m-hafnium oxide, (W(Hf)–Sc(Hf)) defect complex, charge +2, spin 1/2, about C1 symmetry, nucleus: O with 1 W at 1.98 Å, 1 Hf at 2.10 Å and 1 Sc at 2.10 Å, 2.75 Å from the atom with the most spin by PBEsol on HSE06 geometries -> isotropic ¹⁷O hyperfine coupling a -5.39 MHz, axial ¹⁷O hyperfine coupling b (A∥ = a + 2b) -6.84 MHz, quadrupole coupling eQVzz/h of ¹⁷O -2.52 MHz, net spin on the atom (in its Voronoi cell) 0.043 electrons
gas-phase dissociative electron attachment e⁻ + SbH(iPr)2 → Sb(iPr)2⁻ + H by r2SCAN-D4//ωB97X-D3(BJ) (remark: not checked against measurements) -> thermochemical threshold energy at 0 K 1.73 eV
amorphous HfOF2, ligand transfer F* + Al(CH3)3 → CH3* + AlF(CH3)2, which hands CH3 to a top Hf atom (originally bonded to 6 F), 1.39 nm² cell by r2SCAN+rVV10 (remark: this method missed its lab check on barriers; a higher saddle may lie on the way; one site of one small amorphous model; the barrier may be largely the molecule's release from another site) -> activation barrier (from the adsorbed state) 0.48 eV, transition-state energy (relative to the separated reactants) -0.98 eV, reverse barrier (from the adsorbed products) 0.83 eV
the aqueous conversion of [Fe(C2H4NO2)2(H2O)2] (octahedral, quintet, ligand bound by 2 amine N and 2 carboxyl O) to [Fe(C2H4NO2)2(H2O)] (trigonal bipyramidal, quintet, ligand bound by 2 amine N and 2 carboxyl O), balanced by liquid water; ligand, in any protonation state: glycinate by ωB97M-V/SMD//B3LYP-D4 with no outer waters (remark: not checked against measurements) -> standard Gibbs energy change at 25 °C 3.4 kJ/mol
dissociation of adsorbed Si3H8 into adsorbed SiH3SiH2SiH2 and adsorbed H on the Si-terminated (011) surface of IrSi (b < a < c setting) precovered with 7.6 Si per nm², 1.57 nm² cell by RPBE//rev-vdW-DF2 (remark: not checked against measurements) -> reaction energy (each species adsorbed separately) -0.91 eV
cubic titanium carbide (Fm-3m), V_C–Ar complex by RPBE on rescaled r2SCAN geometries (remark: not checked against measurements; the lowest interstitial has a host atom off its site, which may take a high barrier to reach) -> log10 of the vacancies per host atom needed to trap half of the Ar (100 °C) -44.5, log10 of the vacancies per host atom needed to trap half of the Ar (400 °C) -24.1, log10 of the vacancies per host atom needed to trap half of the Ar (800 °C) -14.6
amorphous Ga-Zn oxide (Ga:Zn = 1:1), Ga atom (neighbours O at 1.80, 1.83 and 1.89 Å; H at 1.65 Å; nearest metal Zn at 3.11 Å; 1.65 Å from the defect) at an O vacancy holding one H (charge -1; as H on metal; the missing O was bonded to 2 Ga and 2 Zn; nearest metals Ga at 1.7 Å, Zn at 2.1 Å, Ga at 2.3 Å, Zn at 2.4 Å and Zn at 2.8 Å) by LAK ΔSCF on r2SCAN geometries (remark: not checked against measurements; a learned potential made the glass; it may ionize in a larger cell; metals trap two of the electrons; without the cell's charged background, about 0.2 eV higher per unit of positive charge) -> core-level Ga 2p binding-energy shift (relative to its element's mean in the defect-free film) -0.21 eV
alpha-Al2O3 (R-3c), N on O's site next to interstitial Cu, charge 0, atom: Al with 5 O at 1.83 to 2.17 Å and 1 N at 1.85 Å, 1.9 Å from the defect by PBEsol ΔSCF on r2SCAN geometries (remark: such values missed their lab check, which had only other elements) -> core-level Al 2p binding-energy shift (relative to the perfect crystal) -0.50 eV